At the DFT-r2SCAN level, Ac₂MnO₅ (Pnma, No. 62) shows an energy of formation of -3.1 eV per atom.

At the DFT-r2SCAN level, Ca2PtGe3 (P6/mmm) shows an energy of formation of -0.8 eV per atom.

At the HSEsol level, inverse perovskite Sr₃GeO (Pnma, No. 62) shows an energy of formation of -1.5 eV per atom.

According to DFT-r2SCAN, YPdGa (Pnma, No. 62) has an energy of formation of -0.9 eV per atom.

At the DFT-r2SCAN level, CaAuSn (Imm2, No. 44) shows an energy of formation of -0.8 eV per atom.

According to DFT-r2SCAN, Mn4RuGa5 (P4/mmm) has an energy of formation of -0.2 eV per atom.

According to HSE06+D3, Al₂GeSe (I-42d, No. 122) has an energy of formation of -0.4 eV per atom.

At the DFT-r2SCAN level, CaNiBN (P4/nmm, No. 129) shows an energy of formation of -1.0 eV per atom.